non-crystalline InGaZnO4 formed by cooling at 3 kelvin per picosecond, Ga atom (bonded to 5 O; 3.55 Å from the defect) at interstitial H (charge -1; as a hydroxyl; nearest metals Zn at 2.3 Å, Zn at 2.6 Å, Zn at 2.6 Å, In at 2.7 Å and Zn at 2.9 Å); HSE06 on r2SCAN geometries (remark: such values missed their lab check; a learned potential made the glass; metals trap two of the electrons, and in HSE06 such forms are almost never as stable as charge +1; includes a lasting rearrangement of the glass); C_Q (e²qQ/h) of ⁷¹Ga: -12.9 MHz
amorphous InGaZnO_x (In/Ga/Zn molar ratio 1/3/2), Ga atom (bonded to 4 O; 3.64 Å from the defect) at interstitial H (charge -1; as H on metal; nearest metals Zn at 1.8 Å, In at 1.8 Å, Ga at 2.6 Å, Zn at 2.9 Å and Zn at 3.0 Å); r²SCAN (remark: such values missed their lab check; a learned potential made the glass; usually not the lowest form at this charge); C_Q (e²qQ/h) of ⁷¹Ga: 15.4 MHz; asymmetry parameter of the nuclear quadrupole interaction: 0.66